DFT results

[HSE12] ordered MnFe2Al0.5In2.5 (No. 139) (remark: doubtful: it relaxed to a cell whose proportions differ from the given one's by over 8%): net spin moment = 1.71 μB/atom
[r2SCAN+rVV10] NiO2F2 (No. 2), uniaxial strain ∥ [010]: +1.2%: lowest q = 0 optical phonon frequency ν_opt (minus sign if imaginary) = 161.5 cm-1